With DFT-r2SCAN, we obtain for a 2D sheet of Zr2VWTe8 (remark: not the ground state) a density of states within about 0.2 eV of the Fermi level of 0.416 states/eV per atom and a spin polarisation near the Fermi level of 26.16 %.
Calculations on Zn3CdSn2O8 (No. 6) (uniaxial [001] strain of -3.6%, laterally clamped) with AM05 yield a computed smallest direct gap of 0.913 eV.
Calculations on Mg5HgS3Te3 (P3m1) with PET-MAD-S 1.6 (machine-learned potential) yield a lowest optical phonon at the zone centre (negative if imaginary) of 22.27 cm⁻¹.
Calculations on Ti7C2N5 (No. 12) (C2/m chemical order, 43% hetero-pairs) with GFN1-xTB (tight binding) yield an energy relative to the C2/m order with 52% unlike pairs of 1.366 meV/atom.
Calculations on FeNiB (Ima2) (+2.4% biaxial strain in the (001) plane) with DFT-PBEsol yield a net moment of 0.71 μB per atom.
Calculations on ordered HgS0.75Te0.25 (No. 121) (I-42m configuration) with DFT (LDA) yield an energy relative to the P-4m2 order of -3.783 meV/atom.
With DFT (LDA), we obtain for LiPt4Au2Cd (Pmmm) a density of states within about 0.2 eV of the Fermi level of 0.504 states/eV per atom.
Calculations on thortveitite-type In2Ge2O7 (C2/m) with DFT-PBEsol yield a lowest optical phonon at the zone centre (negative if imaginary) of -54.97 cm⁻¹, a mean electronic relative permittivity of 3.940 and a long-wavelength refractive index (mean over directions) of 1.985.
With LDA (VWN), we obtain for PdRu (No. 123) (cell parameters taken from NiRu) a density of states within about 0.2 eV of the Fermi level of 1.174 states/eV per atom and a mean Fermi velocity of 5.176 10⁵ m/s.
With DFT-PBE, we obtain for CuAu-ordered In0.5Ga0.5Sb a bulk modulus of 40 GPa.
Calculations on ScNbH2 (No. 47) (uniaxially strained by +2.4% along [100]) with DFT-PBEsol (remark: without LO-TO splitting) yield a top optical phonon of 1442 cm⁻¹.
With DFT-PBEsol, we obtain for ZrNbSi2 (No. 47) (under an applied pressure of 2.5 GPa) a volume of 16.2 Å³ per atom.